Calculated properties

According to LAK, Ge₂Sn₃C₃ (#6) (+1.5% uniaxial strain along [100]) has a mean atomic volume of 18.8 Å³/atom.